Calculated properties

compound	symmetry	system	theory	remark	result
clean m-HfO₂(-111)	-	Ta atom (in C8H24N4Ta; bonded to 4 N, and to 2 O of the surface) of the adsorbed product of the step Ta(NMe2)5 → Ta(NMe2)4* + NMe2*, surface coverage 0.76 nm⁻²	r2SCAN ΔSCF on r2SCAN+rVV10 geometries	its lab check passed, but had no case like this; its calibration, in a metal, may not carry over; the product may have lower forms; less sure, as electrons probably drifted into a level that the hole pulls down; less sure for a transition metal in a compound	EB(Ta 4f7/2) (adsorbate-free surface E_vac = 0, calibrated to one experimental line) 30.78 eV
interstitial O near the interface of amorphous Al2O3 on amorphous In3GaZn2O8	-	2.7 Å into the amorphous In3GaZn2O8 from interface 1, bonded to 1 In + 1 O + 1 Zn at charge +1, bonded to 2 Ga + 1 In at charge -2, Fermi level at the VBM of amorphous In3GaZn2O8, against O2 molecules	r2SCAN	one site in one model; not converged with the cell's size; not checked against measurements	E_f (q = -2) 2.18 eV
amorphous SiO₂ slab bearing 4.1 OH per square nanometer of surface	-	band of the antisymmetric C-H stretch of CH2 bonded to C and N (the lower in wavenumber of 2 such; one mode per cell) at the reacting site before the step O-H* + (O)2Hf(NEtMe)2* → (O)3Hf(NEtMe)* + HNEtMe (earlier: Hf(NEtMe)4 binds at O-H and loses NEtMe as HNEtMe, then the grafted group loses NEtMe as HNEtMe to another O-H), lateral cell size 1.5 nm²	rev-vdW-DF2	such values missed their lab check in r2SCAN+rVV10; one small patch, and a learned potential made the glass	harmonic frequency 2875 cm^-1
(2×1) Si₀.₅Ge₀.₅(100) with one fluorine atom chemisorbed on each atom of the surface dimers	-	etch step F2(g) → F (on a further Ge) + F (on the site's neighbour Si and a further Ge), with the surface's Si-Ge parted (the first reaction of F2 near the Si-Si back bond of (*Si)2SiF2; once the site has reacted with 1 F2), near the site: one Si that starts bonded to Si at 2.33, Ge at 2.39, Ge at 2.39 and Ge at 2.40 Å, 1.22 nm² cell	rev-vdW-DF2//r2SCAN+rVV10	r2SCAN+rVV10 missed its lab check on barriers; another bond may react more easily; one random arrangement of the alloy	forward barrier from the adsorbed state 0.05 eV; transition-state energy minus the sum of the isolated reactant energies -0.09 eV; backward activation energy Ea,b 4.71 eV; overall energy barrier (largest rise from any state to a later one) 0.05 eV
H-terminated Si(001)-(2×1) under −1.5% biaxial strain	-	neutral In atom on Si's site, periodic cell with a 2.29 nm² cross section	r2SCAN+rVV10	this method missed its lab check	segregation energy from the ninth atomic layer to the top atomic layer (negative if favourable) -0.43 eV; E(layer 2) − E(layer 9), negative if favorable -0.21 eV; E_seg from layer 9 to layer 3 between dimer rows, negative if favourable -0.41 eV; surface segregation energy from the 9th to the 3rd atomic layer (below a dimer row), negative if favored 0.09 eV; segregation energy from the ninth atomic layer to the fourth atomic layer (between the dimer rows), negative if favorable -0.27 eV; segregation energy from the ninth atomic layer to the fourth atomic layer (under a dimer row), negative if favorable 0.26 eV
2H-molybdenum disulfide	P6₃/mmc, no. 194	Cl-Nb pair (Cl_S–Nb_Mo), 2H polytype, at the measured lattice, charge 0, atom: Nb with 5 S at 2.43 to 2.44 Å and 1 Cl at 2.50 Å, part of the defect	r2SCAN	-	QTAIM atomic charge of Nb in the ground state 1.63 e
HfZrO4	Pc	Al on Zr's site next to La on Hf's site, polar orthorhombic phase, Hf and Zr in alternate (001) planes, charge -1, spin 1/2, about C1 symmetry, nucleus: Hf with 7 O at 2.05 to 2.27 Å, 2.11 Å from the atom with the most spin	HSE06	this charge is never the stable one	spin density integrated over the atom's Voronoi cell -0.017 electrons; s-projected spin magnetization within the atom's PAW sphere -0.001 electrons; spin-up minus spin-down p occupation in the atom's PAW sphere -0.001 electrons; d contribution to the site's PAW-sphere spin magnetisation -0.017 electrons
Ge (germanium)	Fd-3m, no. 227	silicon on the germanium site at the undissociated screw dislocation, Burgers vector 1/2⟨110⟩, line along ⟨110⟩, core structure: glide set, reconstructed with a double period, one defect per 16.1 Å of line	HSE06 on r2SCAN geometries	the same calculation in r2SCAN missed its lab check in Si; only the best place tried, as it's hardly bound or is repelled; an electronic state is unsure	defect–dislocation interaction energy at defect charge q = 0, with attraction counted as positive 0.02 eV
monoclinic ZrO2	P21/c	Al on Zr's site next to Ge on Zr's site, charge 0, spin 1/2, about C1 symmetry	DD-PBE0 on HSE06 geometries	a lower, rearranged state exists	combined contribution of all aluminum atoms to the net spin magnetisation -0.01 electrons; combined contribution of all germanium atoms to the net spin magnetisation -0.01 electrons; combined contribution of all oxygen atoms to the net spin magnetisation 1.02 electrons; combined contribution of all zirconium atoms to the net spin magnetisation -0.01 electrons
rutile germanium dioxide	-	Al-Ga pair (Al_Ge–Ga_Ge), charge -1, spin 1/2, about Cs symmetry, nucleus: O with 2 Ge at 1.86 to 1.88 Å and 1 Al at 1.88 Å, 2.6 Å from the atom with the most spin, mean of 2 alike	HSE06	-	spin-up minus spin-down p occupation in the atom's PAW sphere 0.027 electrons
B diffusion along the Σ3 (112)[1-10] symmetric tilt grain boundary in fcc Rh	-	-	r2SCAN	this method missed its lab check	energy of B in the substitutional position above its ground-state configuration there 1.23 eV; E(B_i) − E(most stable B state there) 0.00 eV
bare InAs(110) surface	-	band of the C-H stretch of CH3 bonded to N (the lower in wavenumber of 2 such; one mode per cell) at the reacting site after the step SiMe3(NMe2) → SiMe3* + NMe2*, lateral cell size 1.6 nm²	rev-vdW-DF2	the product may have lower forms	harmonic frequency 2810 cm^-1
In-Ga-Zn oxide (amorphous, 2:1:1 metal atomic ratio)	-	Ga atom (neighbours O at 1.86, 1.91, 1.96 and 1.97 Å; H at 1.79 Å; nearest metal Zn at 2.88 Å; 1.7 Å from the defect) at an O vacancy holding two H (charge +2; as one H on metal and a hydroxyl; the missing O was bonded to 1 In, 2 Ga and 1 Zn; nearest metals Ga at 1.7 Å, Zn at 2.0 Å, In at 2.2 Å, Ga at 2.9 Å and In at 3.8 Å)	r2SCAN	not checked against measurements; a learned potential made the glass; without the cell's charged background, about 0.2 eV higher per unit of positive charge; with the core hole its sign may differ	initial-state ΔBE(Ga 1s) vs. the Ga mean in the defect-free film 0.63 eV; initial-state Ga 1s core-level shift (CLS) from the same atom's binding energy in the pristine structure 0.20 eV
ferroelectric o-phase (Pca21) Hf₀.₅Zr₀.₅O₂ (001) layer between two grounded W (110) contacts	-	8 cation planes thick, ordered alloy, bcc W strained to fit the film, single domain, polarization counted from cubic fluorite, with Ge in place of all the outermost cations at its top interface, polarized away from the top interface	PBEsol on r2SCAN+rVV10 geometries	not checked against measurements; an interface reacted	out-of-plane electric field E_film (negative if opposed to the polarization P) -3.6 MV/cm
cubic indium oxide	-	C-Mo pair (C_O–Mo_In), charge +1, on the In site with 6 O at 2.13 to 2.23 Å, atom: O with 1 Mo at 1.95 Å and 3 In at 2.26 to 2.38 Å, 2.0 Å from the defect	r2SCAN	-	QTAIM atomic charge of O in the ground state -1.21 e; change in O Bader charge relative to the perfect crystal 0.08 e
Na at the Σ5 (310)[001] symmetric tilt grain boundary in fcc Cu	-	one solute atom per 0.81 nm²	r2SCAN	not checked against measurements	solute segregation energy at the as-cleaved fracture surface, no redistribution to more stable sites, relative to a substitutional site in bulk Cu (negative means attraction to the surface) -2.24 eV
wurtzite aluminum nitride	P6₃mc, no. 186	Sc-vacancy pair (Sc_Al–V_Al), charge -1, spin 1, about Cs symmetry, nucleus: Al with 4 N at 1.87 to 1.89 Å, 1.89 Å from the atom with the most spin, mean of 2 alike	HSE06	-	²⁷Al nuclear quadrupole coupling constant (NQCC) 3.71 MHz; asymmetry parameter η 0.80; spin density integrated over the atom's Voronoi cell 0.004 electrons; s-projected spin magnetization within the atom's PAW sphere -0.003 electrons; spin-up minus spin-down p occupation in the atom's PAW sphere -0.004 electrons; d contribution to the site's PAW-sphere spin magnetisation 0.005 electrons
Al(N(CH3)2)F2 adsorbed on Al-terminated D023-ZrAl3(110)	-	-	rev-vdW-DF2	-	ΔZPVE on adsorption 0.02 eV; net Bader charge of the adsorbate -1.08 e; work function change upon adsorption at one adsorbate per 1.47 nm² 0.04 eV; harmonic ν_max of the adsorbate 2996 cm^-1
tetragonal SrTiO₃(001) with a TiO₂ top layer, initially bare, after 9.9 HF per nm² are adsorbed	-	reaction HF(g) → HF(surface, split or whole), lateral cell area of 1.21 nm²	r2SCAN+rVV10	not checked against measurements; a rebuilt layer, which a real surface needn't reach	mean reaction energy between zero coverage and this coverage -1.68 eV; mean ΔE_rxn from 7.4 nm⁻² up to this coverage -1.16 eV
amorphous Ga-Zn-O with Ga:Zn = 5:1	-	O atom (bonded to 2 Ga and 1 Zn at 1.82 to 1.98 Å), defect-free, melt-quenched sample 7	HSE06 on r2SCAN geometries	such values missed their lab check; a learned potential made the glass	¹⁷O quadrupole coupling C_Q (eQV_zz/h) 5.73 MHz
reactant complex of the gas-phase protolysis Ru(CH3)Cp(CO)2 + HCOOH → Ru(HCOO)(CH3)(CO)2 + CpH	-	singlet state	ωB97X-D3(BJ)	-	S − S(separated reactants) at 298 K and 1 bar -152.3 J/(mol K); overall charge on the first reactant's atoms by Hirshfeld (stockholder) partitioning 0.05 e
amorphous Ga-Zn-O with Ga:Zn = 2:1	-	O atom (neighbours Zn at 1.87 Å (which has 4 O), Ga at 1.88 Å (5 O), Zn at 1.95 Å (4 O)), quenched sample no. 8, free of defects, convolved with a 1 eV broadening function, energies calibrated on the observed peak of ZnO	r2SCAN with a full core hole	such values missed their lab check; a learned potential made the glass	onset energy of the oxygen K-edge NEXAFS spectrum at the 0.25 Mb level 531.99 eV; centroid energy of the O K-edge absorption spectrum between 528 and 548 eV 538.94 eV; photon energy of the 1st of 3 absorption maxima at the oxygen K edge 535.0 eV; O K-edge absorption peak energy (2nd of 3 peaks) 542.3 eV; O K-edge XANES peak position (peak 3 of 3) 547.2 eV
unimolecular decomposition of WF₅(NiPr₂)(g) to WF₄(NiPr₂)(g) and F(g)	-	-	r2SCAN-D4//ωB97X-D3(BJ)	not checked against measurements	bond cleavage energy at 0 K 4.79 eV
product complex of the gas-phase ligand exchange Cu(dmap)2 + BCl3 → Cu(dmap)Cl + BCl2OCH(CH2N(CH3)2)(CH3)	-	doublet; dmap: 1-dimethylamino-2-propoxide	PBE0-D3(BJ)//ωB97X-D3(BJ)	not checked against measurements	H − H(separated reactants) at 298 K -209.6 kJ mol⁻¹